{"compound": "MnAs2F12", "system": "neutral F vacancy (site 2 of 6) in a sheet, 45-atom cell", "method": "PBEsol", "remark": "doubtful", "electron affinity (EA) [eV]": 7.7}
{"compound": "CaYPd6", "space_group": "P-6m2", "system": "neutral Y interstitial, 24-atom cell, from the pure elements", "method": "SOGGA", "remark": "doubtful: it includes the strain energy of another functional's geometry", "E_form [eV]": 0.8}
{"compound": "NaCdAs", "space_group": "F-43m", "method": "PBEsol", "lowest zone-center optical phonon frequency (negative if imaginary) [1/cm]": 130.4}
{"compound": "Bi2RuNaO6", "space_group": "P2_1/c, monoclinic", "system": "(001) slab, 12.0 Å thick", "method": "HSE06", "remark": "not the ground state", "calculated band-gap energy [eV]": 1.5}
{"compound": "Sc3Se", "space_group": "Cmcm, orthorhombic", "system": "(001) slab, 16.9 Å thick", "method": "r2SCAN", "density of states within about 0.2 eV of the Fermi energy [states/eV per atom]": 1.099}
{"compound": "Ta5MoIr6", "space_group": "Cm", "system": "middle pair", "method": "SCAN+rVV10", "density of states within about 0.4 eV of the Fermi energy [states/eV per atom]": 0.657}
{"compound": "CsInBr3", "space_group": "I4/mmm", "system": "Hg substituting for In (site 1 of 2), 1 in 6", "method": "HLE16", "calculated largest spacing between adjacent energy levels near the Fermi level [eV]": 0.854, "calculated electronic gap between occupied and empty levels [eV]": 0.000}
{"compound": "Re2SSe3", "space_group": "P-1", "system": "sheet, 3 layers", "method": "HSE06+D3", "valence band maximum below the vacuum level [eV]": 5.7}
{"compound": "Au4Nb", "space_group": "I4/m, tetragonal", "system": "(110) slab, 4.5 Å thick", "method": "HSE06", "density of states within about 0.2 eV of the Fermi energy [states/eV per atom]": 0.518}
{"compound": "Pt3Nb", "space_group": "I4/mmm, tetragonal", "system": "Pd dopant on a Pt site (PdPt) (site 1 of 2), 16.7% Pd substitution", "method": "r2SCAN", "lattice parameter a [Å]": 3.939, "c-axis length [Å]": 8.020, "average bond length at the dopant site (12 nearest neighbors) [Å]": 2.801, "ΔV_atom/V_atom [%]": -0.507}
{"compound": "GaNaTe2", "space_group": "I-42d, tetragonal", "system": "Bi dopant on a Te site (BiTe), 1-in-16 replacement", "method": "SOGGA", "remark": "doubtful: it relaxed to a cell whose proportions differ from the given one's by over 8%", "total magnetic moment per cell [Bohr magnetons]": 0.749, "largest on-site spin moment [Bohr magnetons]": 0.265}
{"compound": "PdPt6Ru", "space_group": "P4/mmm, tetragonal", "system": "Co dopant on a Pd site (CoPd), 1-in-4 replacement", "method": "HSE06", "remark": "doubtful", "total magnetic moment per cell [Bohr magnetons]": 7.434}